## Ca2CuIn [Pmmn]
r2SCAN meta-GGA results
heat of formation: -0.27 eV per atom

## Ta2Ni4Ir3Se (tantalum nickel iridium selenide) [Cmmm]
r2SCAN+rVV10 results
remark: the magnetic order is undecided
magnetic moment per atom: 0.02 μB/atom

## BiMgVO5 (bismuth magnesium vanadium oxide) [P21/c]
r2SCAN+rVV10 results
B0: 82 GPa

## InTe2 (indium telluride) [P63/mmc]
r2SCAN+rVV10 results
crystallographic density Dx: 6.77 g/cm³
energy above the convex hull of competing phases: 200 meV atom⁻¹
energy of cohesion: 2.71 eV per atom
total DOS at the Fermi energy: 0.57 per eV per atom

## SnP2S7 [P2/c]
r2SCAN+rVV10 results
magnetic moment per atom: 0.00 μB/atom

## Zr6MnTe2 (zirconium manganese telluride) [P-62m]
r2SCAN meta-GGA results
crystallographic density Dx: 7.32 g/cm³
energy above the convex hull of competing phases: -10 meV atom⁻¹
energy of cohesion: 5.20 eV per atom
total DOS at the Fermi energy: 0.59 per eV per atom

## MnScAlSe4 (manganese scandium aluminum selenide) [P3m1]
r2SCAN+rVV10 results
crystallographic density Dx: 4.34 g/cm³
energy of cohesion: 4.43 eV per atom

## ZnInGaS4 (zinc indium gallium sulfide) [P21/m]
r2SCAN+rVV10 results
V/N: 21.4 Å³ per atom